We ran PBEsol on a (010)-oriented film of Pt2B (about 8 Å thick, with Ni for the outermost Pt) and found that its mean NN distance is 2.072 Å, its thickness t measured between outermost atomic centres is 6.304 Å and its distance from a substituted site to the nearest host atom in the film is 2.006 Å.
When Sr4Sb2O (space group I4mm) is calculated with PBEsol, the average volume per atom is 29.9 A^3/atom.
When PdZn8(100) (space group I4/mmm) (8.1 Å film) is calculated with HISS, the calculated energy gap is 0.00 eV.
We ran rev-vdW-DF2 on Bi on the Se site (Bi_Se) (site 2 of 5) in Pt5SSe5Te4 (space group P3m1) (1 in 15) and found that its electronic density of states near the Fermi level (within about 0.4 eV) is 0.327 states/eV per atom.
We ran TM on a neutral Fe-on-Ge antisite (Fe_Ge) in Fe6BGe2 (space group P-62m) (27-atom cell) and found that its electronic density of states near the Fermi level (within about 0.4 eV) is 0.653 states/eV per atom, its spin polarization P close to the Fermi level is -32.44 %, its total spin moment m_s of the cell is 41.17 μB and its maximum local spin moment is 2.505 μB.
We ran r2SCAN+rVV10 on Au substituting for Cu in CuPbF6 (space group P-1) (1 in 4) (remark: doubtful: the run may have ended in a false, metastable or unconverged electronic or spin state) and found that its total spin moment m_s of the cell is 2 μB.
We ran SCAN+rVV10 on HgPtCl6 (space group C2/m) and found that its electron band mass is 1.33 m_e.
When a neutral I vacancy (V_I) (site 2 of 2) in silver iodide (space group P63mc) (32-atom cell) is calculated with PBEsol (remark: doubtful: the moment doesn't fit the electron count, so bands are partly filled on this k-mesh), the total spin moment m_s of the cell is 0.556 μB and the maximum local spin moment is 0.044 μB.
We ran PBEsol on yttrium nickel borocarbide(100) (space group I4/mmm) (7.0 Å film) and found that its E_surf is 2.44 J m⁻².
When RbNaSe(100) (space group P4/nmm) (12.0 Å film) is calculated with HSEsol, the calculated energy gap is 2.45 eV.
When WGeAs(010) (space group C2/m) (8.1 Å film) is calculated with HSE06, the calculated energy gap is 0.00 eV.
When Mn on the In site (Mn_In) in Cu3Au-type Ni3In (1 in 8) is calculated with r2SCAN, the electronic density of states near the Fermi level (within about 0.4 eV) is 0.740 states/eV per atom, the total spin moment m_s of the cell is 11.99 μB and the maximum local spin moment is 3.736 μB.
When Co16Ni2P9 (space group Cm) (middle pair) is calculated with PET-OMat-S (machine-learned potential) (remark: doubtful), the energy change ΔE on forming the pair from isolated defects is 0.006 eV.
When a neutral As vacancy (V_As) (site 4 of 4) in Al7P3As4 (space group R3m) (42-atom cell) is calculated with rMS-RPBEl (remark: doubtful), the calculated largest gap near E_F is 0.762 eV.
When As on the P site (As_P) in YPt3P (space group Pm) (1 in 6) is calculated with r2SCAN+rVV10+SOC, the electronic density of states near the Fermi level (within about 0.4 eV) is 0.455 states/eV per atom.
We ran PBEsol on Ba6Au3AsP2 (space group Immm) and found that its average volume per atom is 29.3 A^3/atom.
When the (10-11) surface of Li4BaAs2 (space group R-3m) (11.4 Å film) is calculated with WC (remark: doubtful: it includes the strain energy of another functional's geometry), the E_surf is 0.58 J m⁻².
When a neutral As vacancy (V_As) (site 4 of 4) in In5AlP2As4 (space group P3m1) (48-atom cell, from the pure elements) is calculated with r2SCAN (remark: doubtful), the defect formation enthalpy ΔH_f is 2.93 eV.
We ran r2SCAN on a neutral Al-on-Mg antisite (Al_Mg) in MgFeAlO4 (space group Imma) (28-atom cell) (remark: doubtful) and found that its total spin moment m_s of the cell is 0.002 μB and its maximum local spin moment is 4.025 μB.
When Y2Ge5(100) (space group Pmmn) (5.8 Å film) is calculated with HSE06, the work function φ is 3.87 eV.
When a sheet of Sc2Bi2Sb2Te9 (space group Cm) (1 layer) is calculated with r2SCAN+D3(BJ), the electron band mass is 0.74 m_e.
We ran optB86b-vdW on La2Pd2PAsO2 (space group P4mm) and found that its electronic density of states near the Fermi level (within about 0.4 eV) is 0.411 states/eV per atom.
When Cu on the Fe site (Cu_Fe) (site 1 of 4) in ScTi3Fe8 (space group R3m) (1 in 24) is calculated with PET-OMat-S (machine-learned potential), the substitution energy E_sub is 0.55 eV.
We ran r2SCAN on Ti3RuPd4 (space group P4/mmm) and found that its calculated energy gap is 0.00 eV.